Simulation summary

wurtzite zinc sulphide in P6₃mc, rhodium-on-zinc substitution, on 1 of 18 sublattice sites
functional: DFT-PBEsol
theoretical gap between filled and empty levels: 0.421 eV

Pd3Se in Cmcm, (100) surface, 3.8 Å film
functional: optB88-vdW
work function: 4.74 eV

(110) Pd₂AgGa surface in P4/mmm, thickness t = 6.2 Å
functional: mBEEF
remark: doubtful
density of states within about 0.2 eV of the Fermi level: 0.263 states/eV per atom

(001) WIr₈ surface in I4/mmm, thickness t = 7.7 Å
functional: DFT (r2SCAN)
density of states within about 0.2 eV of the Fermi level: 1.222 states/eV per atom

(101̄1) AlB2-type titanium diboride surface in P6/mmm, thickness t = 12.1 Å
functional: DFT (LDA)
remark: doubtful: it includes the strain energy of another functional's geometry
surface energy: 3.70 J/m²

CaYCuTe3 in P21/m, (010) surface, 4.2 Å film
functional: hybrid DFT (HSE06)
surface energy: 0.43 J/m²

(110) Pd₂Au₈Ag surface in C2/m, thickness t = 7.8 Å
functional: DFT-PBEsol
density of states within about 0.2 eV of the Fermi level: 0.313 states/eV per atom

Zr2Te in C2/m, (100) surface, 22.8 Å film
functional: r²SCAN+D3(BJ)
theoretical band gap: 0.00 eV

RuPd₇ in Fm3̄m, manganese-on-ruthenium substitution, on 1 of 4 sublattice sites
functional: DFT (LDA)
remark: doubtful: it includes the strain energy of another functional's geometry
substitution energy: 0.31 eV

PbSnSTe in P21/m, (010) surface, 8.6 Å film
functional: hybrid DFT (HSE06)
ionization energy: 4.86 eV

(001) BiAsS₃ surface in Pnma, thickness t = 19.5 Å
functional: DFT-PBEsol
electron affinity: 4.50 eV

InAlN₂ in Cm, neutral indium vacancy (site 2 of 3), supercell of 32 atoms
functional: HSE12
theoretical widest gap near the Fermi level: 1.595 eV
theoretical gap between filled and empty levels: 1.595 eV
net spin moment of the cell: 3 μB
largest spin moment on one atom: 0.580 μB
observed: Al0.5In0.5N (alloy, wurtzite, P63mc): optical gap = 2.56 eV (film, sputtered on sapphire, degenerate n-type 10^20-10^21 cm-3, Burstein-Moss shifted)

chalcopyrite cadmium germanium arsenide, lead-on-cadmium substitution, on 1 of 8 sublattice sites
functional: DFT (r2SCAN)
lattice constant a: 6.056 Å
lattice constant c: 11.30 Å
mean distance from the doped site to its 4 nearest neighbours: 2.838 Å
change in volume per atom: 2.361 %

Zn₈S₃Se₃Te₂ in P3m1, neutral selenium antisite on the tellurium site (site 1 of 2), 48-atom supercell, elemental reference states
functional: DFT (LDA)
remark: doubtful: it includes the strain energy of another functional's geometry
formation energy: -0.63 eV

hexagonal palladium silicide
functional: DFT (LDA)
density of states within about 0.4 eV of the Fermi level: 0.225 states/eV per atom

Li₃TaNb₂Co₃Al₃ in Imm2
functional: GW (G₀W₀@PBEsol)
theoretical band gap: 0.82 eV

Ba4Zn2Si4SO13 in P1
functional: SG4
theoretical widest gap near the Fermi level: 3.693 eV
theoretical gap between filled and empty levels: 3.693 eV

Pd₇Cu₅ in C2/m
functional: r²SCAN+SOC
theoretical band gap: 0.00 eV

NbVO₅ in P2₁/m
functional: MACE-MPA-0 (machine-learned potential)
volume: 13.9 Å³ per atom

(010) MgCdS₂ surface in Cm, thickness t = 10.2 Å
functional: TASK
ionization energy: 6.48 eV

1T-hafnium diselenide, molybdenum-on-hafnium substitution, on 1 of 9 sublattice sites
functional: DFT-PBEsol
remark: doubtful: the run may have ended in a false, metastable or unconverged electronic or spin state
net spin moment of the cell: 0.038 μB
largest spin moment on one atom: 0.044 μB

Li4Ca2MgSi2N6 in C2/m, Bi substituting for Si, 1 in 4
functional: DFT (LDA)
remark: doubtful: it includes the strain energy of another functional's geometry
substitution energy: 7.89 eV

Sr₈AsP₅ in I4̄
functional: r²SCAN+SOC
density of states within about 0.4 eV of the Fermi level: 0.857 states/eV per atom

WMo₄S₁₀ in Cm, 2D form, 2-layer stack
functional: DFT (r2SCAN)
remark: doubtful
ionization energy: 5.63 eV

Ti2PdCu2Zn2 in R-3m, (10-11) surface, 7.2 Å film
functional: DFT-PBEsol
mean distance to the nearest neighbour: 2.455 Å
distance between the film's outermost nuclei: 5.446 Å
shortest distance between two atoms: 2.368 Å

BaSbSe₂F in P2₁/c, sodium-on-barium substitution, on 1 of 8 sublattice sites
functional: r²SCAN+D4
substitution energy: 4.49 eV

Pt₉In₂Bi in P4/mmm
functional: r²SCAN+SOC
density of states within about 0.4 eV of the Fermi level: 0.450 states/eV per atom

Ca₂MgRh₂ in P4/mbm
functional: SevenNet-0 (machine-learned potential)
bulk modulus: 63 GPa

V₆Ga₂C, thin (101)-oriented layer, slab thickness of about 9 Å, indexed in the ordered cell, V atoms nearest the surface replaced with Ta
functional: DFT (r2SCAN)
theoretical band gap: 0.00 eV

(112̄0) MgCu₂Se₂ surface in R3̄m, thickness t = 7.8 Å
functional: DFT (r2SCAN)
surface energy: 0.48 J/m²

Cu₂Al₃ in Fmmm
functional: EAM (force field)
volume: 15.0 Å³ per atom

ScZr2Rh4Zn in R-3m, (11-20) surface, 11.2 Å film
functional: DFT-PBEsol
surface energy: 1.79 J/m²